Computed values

When N impurity at the Σ17 (410)/[001] symmetric tilt boundary of fcc Cu (interstitial occupancy, solute areal density of 1.26×10¹⁴ cm⁻²) is calculated with DFT (r2SCAN), the minimum N-Cu distance is 1.92 Å, the Bader charge of the N solute is -1.25 e and the extra boundary-normal displacement of the grains compared with the clean boundary (positive = expansion) is 0.07 Å.